When tetragonal Sr<sub>2</sub>CuCrO<sub>3</sub>S (P4/nmm) is calculated with PBEsol+DMFT, the largest local d moment surviving at long times in the paramagnet is 2.884 μB and the max. d-shell μ<sub>inst</sub> is 3.032 μB.

When Zn4CdS4Se (I-4) is calculated with Stillinger-Weber (force field), the B<sub>0</sub> is 76 GPa.

We ran GGA-PBEsol on Sc4SbS2 (Cmcm) and found that its volume is 19.7 Å3/atom.

When rhombohedral CaZnSbH (R-3m) is calculated with HSE06, the theoretical minimum vertical band gap is 2.182 eV.

When Ti<sub>Cr</sub> in cubic potassium lithium chromium fluoride K<sub>2</sub>LiCrF<sub>6</sub> (Fm-3m) (site fraction 1/4) is calculated with GGA-PBEsol, the total spin magnetic moment of the cell is 9.999 μB and the maximum site-projected spin moment is 2.814 μB.

We ran GGA-PBEsol on monoclinic PtSTe (P2<sub>1</sub>/m) and found that its lattice parameter along the a axis is 5.025 Å, its unit-cell parameter b is 3.828 Å and its lattice parameter c is 6.585 Å.

When Si<sub>P</sub> (site 4 of 4) in monoclinic In<sub>2</sub>Ga<sub>3</sub>P<sub>4</sub>Sb (Cm) (site fraction 1/12) is calculated with GAM, the substitution energy is 0.94 eV.

We ran PET-OMat-S (machine-learned potential) on Si substituting for Al in In3AlAs2Sb2 (C2) (1 in 5) and found that its substitution energy is 0.96 eV.